At the transition-state theory on rev-vdW-DF2//r2SCAN+rVV10 level, the reaction BCl2* → BCl* + Cl* (decomposition of an adsorbed fragment; the group's Cl moves to a surface Si atom that is two bonds from its site, and its B atom bonds to a surface Ge atom that is two bonds from its site) at the two atoms of one dimer (Si-BCl2 and Si-Cl) on otherwise uncovered Si₀.₅Ge₀.₅(001)-2×1, commensurate with the silicon lattice at −2.0% strain (periodic surface cell, 2.36 nm²) (remark: r2SCAN+rVV10 missed its lab check on barriers; a state with two lone dangling bonds may have a lower, spin-polarized form; one random arrangement of the alloy) shows a decadic logarithm of the kinetic constant in 1/s from the starting configuration of the reaction path at 400 °C of 7.8, a decadic logarithm of the kinetic constant in 1/s from the starting configuration of the reaction path at 600 °C of 8.9, a decadic logarithm of the kinetic constant in 1/s from the starting configuration of the reaction path at 800 °C of 9.6 and a decadic logarithm of the kinetic constant in 1/s from the starting configuration of the reaction path at 1000 °C of 10.1.
At the transition-state theory on rev-vdW-DF2//r2SCAN+rVV10 level, the reaction O-H* + BCl3 → O-BCl2* + HCl (first ligand exchange) on Si(100)-(2×1), with one OH and one H on each dimer, and every OH on the same side of the row (1.18 nm² cell) (remark: r2SCAN+rVV10 missed its lab check on barriers) shows a log10(k_f/s⁻¹) at 400 °C starting from the adsorbed pre-reaction complex of 6.5.
According to transition-state theory on rev-vdW-DF2//r2SCAN+rVV10, the reaction O-H* + SiH(NMe2)3 → O-Si(NMe2)3* + H2 (first ligand exchange) on amorphous SiO2 with 4.1 OH per nm² (1.45 nm² cell) (remark: r2SCAN+rVV10 missed its lab check on barriers; one patch of a glass that a learned potential made) has a log10(k_f/s⁻¹) at 100 °C starting from the adsorbed pre-reaction complex of -8.2, a log10(k_f/s⁻¹) at 200 °C starting from the adsorbed pre-reaction complex of -3.6, a log10(k_f/s⁻¹) at 300 °C starting from the adsorbed pre-reaction complex of -0.6 and a log10(k_f/s⁻¹) at 400 °C starting from the adsorbed pre-reaction complex of 1.5.